DFT results

According to MACE-MPA-0 (machine-learned potential), LaY2NC2 (space group P-3m1, #164) has an elastic stiffness coefficient c44 of 33.42 GPa, a VRH Poisson's ratio of 0.320, a polycrystalline P-wave velocity of 5.308 km s⁻¹, a transverse wave speed cT in a polycrystalline solid of 2.731 km s⁻¹ and an elastic Debye temperature θD of 352.4 K.
According to PET-MAD-S 1.6 (machine-learned potential), ZnBe4SSe4 (space group I-4m2, #119) has an elastic stiffness coefficient c44 of 65.77 GPa, a VRH Poisson's ratio of 0.226, a polycrystalline P-wave velocity of 5.850 km s⁻¹, a transverse wave speed cT in a polycrystalline solid of 3.480 km s⁻¹ and an elastic Debye temperature θD of 440.8 K.
According to DFT (PBEsol), Sr2AlO4 (space group I4/mmm, #139) has an elastic stiffness coefficient c44 of 54.81 GPa, a VRH Poisson's ratio of 0.288, a polycrystalline P-wave velocity of 6.380 km s⁻¹, a transverse wave speed cT in a polycrystalline solid of 3.483 km s⁻¹ and an elastic Debye temperature θD of 496.5 K.
At the SevenNet-0 (machine-learned potential) level, MgSc2SiO6 (space group R3) shows an elastic stiffness coefficient c44 of 85.47 GPa, a VRH Poisson's ratio of 0.284, a polycrystalline P-wave velocity of 8.654 km s⁻¹, a transverse wave speed cT in a polycrystalline solid of 4.753 km s⁻¹ and an elastic Debye temperature θD of 724.3 K.